Calculated properties

1. Y12Cu5Bi [Immm, #71]: DFT-r2SCAN DOS at the Fermi level 0.79 per eV per atom
2. Ba2Au4BiSb3 [P-4m2, #115]: r²SCAN+rVV10 mean Bader basin volume V_Bader of Ba 27.2 Å3, mean Bader basin volume V_Bader of Au 26.4 Å3, mean Bader basin volume V_Bader of Bi 28.2 Å3, mean Bader basin volume V_Bader of Sb 26.8 Å3